Computed values

ordered Ba0.5Ca0.5Au5 in Pmmm, No. 47, neutral vacant Au site (site 2 of 5), 24-atom supercell, referenced to the pure elements by r²SCAN+D3(BJ)+SOC (remark: doubtful: it includes the strain energy of another functional's geometry) -> formation energy 1.1 eV